amorphous In-Ga oxide (In:Ga = 2:1), In atom (neighbours O at 2.14, 2.17, 2.17, 2.22 and 2.38 Å; H at 1.89 Å; nearest metal Ga at 3.13 Å; 1.89 Å from the defect) at interstitial H (charge -1; as H on metal; nearest metals In at 1.9 Å, In at 2.3 Å, Ga at 3.0 Å, Ga at 3.1 Å and In at 3.2 Å) | r2SCAN ΔSCF (remark: not checked against measurements; a learned potential made the glass; usually not the lowest form at this charge; without the cell's charged background, about 0.2 eV higher per unit of positive charge) | ΔBE(In 3d) relative to the In mean in the defect-free film: -0.48 eV
Ta (Im-3m), randomly placed Re atoms on Ta sites, 12.0 per 100 lattice sites | DFT (PBEsol) | rms displacement u_rms of atoms from their lattice sites: 0.05 Å | largest principal strain against the equal-volume perfect lattice in any cell, good to 2 points: 0.3 %
rutile TiO2 (P42/mnm), vacancy of Ti, net spin 0 μB at charge -2 and 1 μB at charge -3, in a metastable form at charge -3 | HSE06 hybrid DFT (remark: one charge is never the lowest (negative U); an unsure charge correction; depends on the cell's size; from an extrapolated curve; such barriers missed their lab check, and real ones can be far lower) | height of the crossing point above the initial-state minimum in the configuration coordinate diagram, electron capture at q = -2: 0.08 eV | Eb (Marcus), electron capture, q = -2: 0.08 eV
one Li atom on free-standing pristine monolayer 1H-WSe2, at 2% biaxial tension | RPBE on r2SCAN+rVV10 geometries (remark: not checked against measurements) | out-of-plane migration barrier through the layer from the landing site: 2.66 eV
perovskite BaZrO₃ with 1 Bi and 1 K co-substituted on the Ba site in 8 formula units, lowest-energy configuration found, zero stress, space group Pm | r2SCAN+rVV10 (remark: not checked against measurements) | avg. bond distance for Ba: 2.922 Å | minimum Ba bond distance d_min: 2.736 Å | effective coordination number (ECoN) of Ba: 11.2 | maximum displacement d_max of Ba from its ideal site: 0.20 Å | avg. bond distance for K: 2.977 Å | minimum K bond distance d_min: 2.886 Å
restructured clean m-ZrO₂(001) after substituting 2 Br for each of 2.8 O atoms per nm², reaction O(surface) + 2 HBr(g) → 2 Br(surface) + H2O(g), surface unit cell of 1.07 nm² | rev-vdW-DF2//r2SCAN+rVV10 (remark: not checked against measurements; a rebuilt layer, which a real surface needn't reach) | mean energy of reaction for building up this coverage from zero: -1.67 eV | coverage-averaged reaction energy, 0.9 nm⁻² → this coverage: -1.13 eV
protonolysis reaction TiCl₄(g) + HBr(g) → TiBrCl₃(g) + HCl(g) | transition-state theory with Eckart tunneling on PBE0-D3(BJ)//ωB97X-D3(BJ) (remark: the same calculation in ωB97M-V missed its lab check on rates) | base-10 logarithm of the limiting high-pressure rate constant k∞ in cm³ molecule⁻¹ s⁻¹ at 100 °C: -18.8 | base-10 logarithm of the limiting high-pressure rate constant k∞ in cm³ molecule⁻¹ s⁻¹ at 200 °C: -17.4 | base-10 logarithm of the limiting high-pressure rate constant k∞ in cm³ molecule⁻¹ s⁻¹ at 300 °C: -16.4 | base-10 logarithm of the limiting high-pressure rate constant k∞ in cm³ molecule⁻¹ s⁻¹ at 400 °C: -15.8
scission of surface-bound Al(CH₃)₃Cl into surface-bound Al(CH₃)₂Cl and CH₃ on Mo(321) | rev-vdW-DF2 (remark: this method missed its lab check; no saddle, as the path falls straight to the products; further bonds break past the saddle; the top lies below the separated reactants or products) | peak energy of the proposed reaction pathway with respect to the adsorbed reactant: -0.02 eV